According to r2SCAN+U, spinel cadmium chromite has an electron density of states mass of 0.62 m_e, an effective density of conduction states at 300 K of 1.2e+19 per cm³, a distance to the next conduction band of its spin of 0.00 eV, a distance to the conduction bottom of the other spin of 0.01 eV, a hole mass of 5.6 m_e and a hole density of states mass of 12 m_e.

According to r²SCAN, orthorhombic Sr<sub>2</sub>CeZnS<sub>5</sub> (Cmc2<sub>1</sub>) has an electron density of states mass of 29 m_e, an effective density of conduction states at 300 K of 3.9e+21 per cm³, a distance to the next conduction band of 0.00 eV, a hole mass of 1.3 m_e, a hole density of states mass of 1.8 m_e and an effective density of valence states at 300 K of 6.3e+19 per cm³.

According to r2SCAN+rVV10, C8H9N3S (P21) has an electron density of states mass of 19 m_e, an effective density of conduction states at 300 K of 2.1e+21 per cm³, a distance to the next conduction band of 0.00 eV, a hole mass of 7.4 m_e, a hole density of states mass of 6.9 m_e and an effective density of valence states at 300 K of 4.6e+20 per cm³.

At the r2SCAN+U level, triclinic CuFe<sub>2</sub>V<sub>3</sub>O<sub>12</sub> (P-1) shows an electron density of states mass of 12 m_e, an effective density of conduction states at 300 K of 1e+21 per cm³, a distance to the next conduction band of its spin of 0.00 eV, a hole density of states mass of 18 m_e, an effective density of valence states at 300 K of 1.9e+21 per cm³ and a distance to the next valence band of its spin of 0.00 eV.

At the r2SCAN+rVV10 level, monoclinic Rb<sub>3</sub>KAg<sub>2</sub>P<sub>2</sub> (Pm) shows an electron density of states mass of 0.48 m_e, an effective density of conduction states at 300 K of 8.5e+18 per cm³, a distance to the next conduction band of 0.34 eV, a hole mass of 3.9 m_e, a hole density of states mass of 4.3 m_e and an effective density of valence states at 300 K of 2.3e+20 per cm³.

At the r²SCAN level, orthorhombic CsIOF<sub>4</sub> (Pnma) shows an electron density of states mass of 5.1 m_e, an effective density of conduction states at 300 K of 2.9e+20 per cm³, a distance to the next conduction band of 0.00 eV, a hole mass of 18 m_e, a hole density of states mass of 19 m_e and an effective density of valence states at 300 K of 2e+21 per cm³.

At the r²SCAN level, orthorhombic Ho<sub>3</sub>GaO<sub>6</sub> (Cmc2<sub>1</sub>) shows an electron density of states mass of 0.44 m_e, an effective density of conduction states at 300 K of 7.4e+18 per cm³, a distance to the next conduction band of 1.05 eV, a hole mass of 2.1 m_e, a hole density of states mass of 4.1 m_e and an effective density of valence states at 300 K of 2.1e+20 per cm³.

At the r²SCAN level, trigonal CaBe<sub>2</sub>P<sub>2</sub> (P-3m1) shows an electron density of states mass of 2.7 m_e, an effective density of conduction states at 300 K of 1.1e+20 per cm³, a distance to the next conduction band of 1.01 eV, a hole mass of 0.35 m_e, a hole density of states mass of 0.67 m_e and an effective density of valence states at 300 K of 1.4e+19 per cm³.

At the r2SCAN+U+rVV10 level, tetragonal MnIn<sub>3</sub>Cl<sub>5</sub> (I4/mcm) shows an electron density of states mass of 1.1 m_e, an effective density of conduction states at 300 K of 2.8e+19 per cm³, a distance to the next conduction band of its spin of 0.58 eV, a hole mass of 0.66 m_e, a hole density of states mass of 1.7 m_e and an effective density of valence states at 300 K of 5.3e+19 per cm³.

At the r²SCAN level, triclinic Li<sub>6</sub>Ac<sub>2</sub>O<sub>5</sub>(O<sub>2</sub>) (P-1) shows an electron density of states mass of 2.8 m_e, an effective density of conduction states at 300 K of 1.2e+20 per cm³, a distance to the next conduction band of 1.41 eV, a hole mass of 1.9 m_e, a hole density of states mass of 5.1 m_e and an effective density of valence states at 300 K of 2.9e+20 per cm³.

At the r2SCAN+U+rVV10 level, triclinic KBa<sub>2</sub>CrCl<sub>8</sub> (P-1) shows an electron density of states mass of 15 m_e, an effective density of conduction states at 300 K of 1.5e+21 per cm³, a distance to the next conduction band of its spin of 0.15 eV, a hole mass of 17 m_e, a hole density of states mass of 12 m_e and an effective density of valence states at 300 K of 1.1e+21 per cm³.

At the r2SCAN+rVV10 level, rhombohedral Er<sub>7</sub>FeI<sub>12</sub> (R-3) shows an electron density of states mass of 3.1 m_e, an effective density of conduction states at 300 K of 1.3e+20 per cm³, a distance to the next conduction band of its spin of 0.12 eV, a distance to the conduction bottom of the other spin of 0.13 eV, a hole mass of 1.8 m_e and a hole density of states mass of 2.3 m_e.

At the r2SCAN+U+rVV10 level, CsBaFe2Br8 (P1) shows an electron density of states mass of 12 m_e, an effective density of conduction states at 300 K of 1.1e+21 per cm³, a distance to the next conduction band of its spin of 0.02 eV, a hole mass of 27 m_e, a hole density of states mass of 9.4 m_e and an effective density of valence states at 300 K of 7.3e+20 per cm³.

According to r2SCAN+U, monoclinic Na<sub>3</sub>V(CO<sub>3</sub>)(PO<sub>4</sub>) (P2<sub>1</sub>/m) has an electron density of states mass of 0.62 m_e, an effective density of conduction states at 300 K of 1.2e+19 per cm³, a distance to the next conduction band of its spin of 0.93 eV, a hole density of states mass of 27 m_e, an effective density of valence states at 300 K of 3.4e+21 per cm³ and a distance to the next valence band of its spin of 0.02 eV.

At the r²SCAN level, orthorhombic CaZrS<sub>3</sub> (calcium zirconium sulfide) (Pnma) shows an electron density of states mass of 2.4 m_e, an effective density of conduction states at 300 K of 9.2e+19 per cm³, a distance to the next conduction band of 0.00 eV, a hole mass of 0.97 m_e, a hole density of states mass of 1.4 m_e and an effective density of valence states at 300 K of 4.2e+19 per cm³.

At the r2SCAN+rVV10 level, double perovskite cesium silver indium bromide shows an electron density of states mass of 0.21 m_e, an effective density of conduction states at 300 K of 2.4e+18 per cm³, a distance to the next conduction band of 4.23 eV, a hole mass of 0.64 m_e, a hole density of states mass of 4.0 m_e and an effective density of valence states at 300 K of 2e+20 per cm³.